Compound	Symmetry	Functional	Result
Ca3CuIn3Si2	No. 189	r²SCAN	Cu 3d PDOS per atom integrated over occupied states 9.7; copper 3d band centre (filled states only, Fermi level at zero) -3.17 eV; In 5s PDOS per atom integrated over occupied states 1.3; indium 5s band centre (filled states only, Fermi level at zero) -5.86 eV; In 5p PDOS per atom integrated over occupied states 2.5; indium 5p band centre (filled states only, Fermi level at zero) -3.04 eV
RbGaH2	No. 62	r²SCAN	Rb 4p PDOS per atom integrated over occupied states 6.0; occupied Rb 4p band centre relative to the VBM -12.28 eV; Ga 4s PDOS per atom integrated over occupied states 1.0; occupied Ga 4s band centre relative to the VBM -7.05 eV; Ga 4p PDOS per atom integrated over occupied states 2.4; occupied Ga 4p band centre relative to the VBM -2.86 eV